DFT results

When the complex formed by N on the O site and Zr on the La site in hexagonal La2O3 (charge +1, spin 1/2, on the O site with 6 La at a mean 2.73 Å, about C1 symmetry, nucleus: La with 6 O at 2.36 to 2.76 Å and 1 N at 2.81 Å, 2.81 Å from the atom with the most spin) is calculated with r2SCAN on HSE06 geometries (remark: this charge is never the stable one; the isotropic part lacks core polarization), the isotropic part of the ¹³⁹La hyperfine tensor is 24.7 MHz and the lanthanum-139 axial hyperfine parameter b (with A∥ = a + 2b) is 14.7 MHz.